DFT results

We ran PET-MAD-S 1.6 (machine-learned potential) on SrPd4Ag (F-43m) and found that its lowest Γ-point phonon frequency excluding acoustic modes (imaginary reported as negative) is 60.31 cm⁻¹. When BaCuSn3 (I4mm) (+1% isotropic strain within the (100) plane) is calculated with PBEsol, the volume is 26.2 Å³/atom. When WRuNi2 (P4/mmm) is calculated with MS2, the mean density of states in a window of roughly ±0.2 eV centred on E_F is 0.764 states/eV per atom and the avg. Fermi velocity v_F is 2.799 10⁵ m/s. When Pb3Hg3S4Se2 (P3m1) is calculated with PET-OMAD-S+D3(BJ) (machine-learned potential) (remark: without LO-TO splitting), the top zone-centre optical mode is 278 cm⁻¹. When Ir2RhAl3 (Cmmm) (+1% isotropic strain within the (001) plane) is calculated with MACE-MPA-0 (machine-learned potential), the volume is 13.7 Å³/atom. We ran RS-DDH on Sr2LaAgF8 (I4/mmm) (keeping the Ca2LaAgF8 lattice) and found that its calculated E_g is 7.81 eV. We ran r2SCAN+rVV10 on HfVS2Se2 (C2/m) (remark: without LO-TO splitting) and found that its top zone-centre optical mode is 336 cm⁻¹. When ZrTi3N2 (Amm2) is calculated with r2SCAN, the a-axis length is 3.098 Å, the cell length b is 6.997 Å, the unit-cell parameter c is 7.328 Å, the calculated density is 5.496 g/cc and the average nearest-neighbor distance is 2.108 Å.